Simulation summary

| Compound | Space group | Case | Method | Remark | Result |
|---|---|---|---|---|---|
| tetragonal CoRuO$_{4}$ | I4$_{1}$md | - | r2SCAN+U | - | stabilization energy of the best altermagnetic state over the best non-altermagnetic state -20.6 meV per magnetic atom |
| monoclinic NaTcO(AsO$_{4}$) | C2/c | (22$\bar{1}$) face | r2SCAN | may be polar | surface energy σ 0.7 J/m² |
| cubic Cs$_{4}$SiTe$_{4}$ | P$\bar{4}$3m | - | r2SCAN | - | calculated bandgap 1.8 eV |
| 1T-VS2 | P-3m1 | - | PBEsol+DMFT at 600 K with a fixed double counting, paramagnetic | - | DMFT bandgap E$_{g}$ in the PM phase 0.0 eV; m*/m$_{band}$ (DMFT) 1.50; linear specific-heat coefficient γ (DMFT, per f.u.) 10.5 mJ/(mol K²); largest instantaneous local magnetic moment along one axis from DMFT 1.85 μ_B; largest long-lived local moment of the paramagnet along a single axis from dynamical mean-field theory 0.50 μ_B |
| Rh2ZrO5 | P-1 | - | r2SCAN | - | D$_{calc}$ 6.74 g/cm^3; E$_{coh}$ 5.68 eV per atom |
| tetragonal Mn$_{2}$ZnGaGe$_{2}$ | P4mm | - | r2SCAN | - | largest atomic magnetic moment 3.42 μ_B; spontaneous magnetization 0.80 T; magnitude of the spin polarisation P at the Fermi energy 2 %; energy of the lowest non-ferromagnetic order relative to the ferromagnetic state 18 meV per magnetic atom |
| triclinic PtRh$_{2}$Se$_{5}$ | P$\bar{1}$ | - | r2SCAN+rVV10 | - | V/N 19 Å³ per atom |
| orthorhombic MoCoPd$_{3}$P$_{5}$ | Pbca | - | r2SCAN+rVV10 | - | D$_{calc}$ 7.18 g/cm^3; energy relative to the most stable decomposition products 155 meV per atom; E$_{coh}$ 4.61 eV per atom; DOS(E$_{F}$) 0.39 per eV per atom |
| orthorhombic RuNb$_{2}$O$_{6}$ | Pbcn | - | r2SCAN | - | calculated bandgap 0.2 eV |
| ScW2Ge | P-1 | - | r2SCAN | - | V/N 17 Å³ per atom |
| orthorhombic Nb$_{4}$Fe$_{2}$Ge | Cmmm | - | r2SCAN | - | D$_{calc}$ 8.52 g/cm^3; energy relative to the most stable decomposition products 36 meV per atom; E$_{coh}$ 5.76 eV per atom; DOS(E$_{F}$) 0.73 per eV per atom |
| rhombohedral Ba$_{3}$Sc$_{4}$O$_{9}$ | R$\bar{3}$ | - | HSE06 | - | V/N 14 Å³ per atom |
| orthorhombic Y$_{2}$Co$_{2}$Se$_{5}$ | Imm2 | - | r2SCAN+rVV10 | - | V/N 24 Å³ per atom |
| hexagonal Cr$_{2}$CAs | P6$_{3}$/mmc | - | PBEsol | - | modulus of rigidity 71 GPa; elastic modulus (E) 193 GPa |
| monoclinic Li$_{5}$NbO$_{4}$ | P2/c | - | r2SCAN | - | V/N 9 Å³ per atom |
| tetragonal CrVO$_{4}$ (chromium vanadate) | P4$_{1}$ | couplings: orders-hse06, transition: Curie, tesla: 5 | classical Monte Carlo in a field (on HSE06's couplings and r2SCAN+U's moments) | - | maximum magnetic entropy change for a field change of 5 T 18.4 J/(kg K); peak isothermal entropy change per unit volume in a 5 T field 85 mJ/(cm³ K) |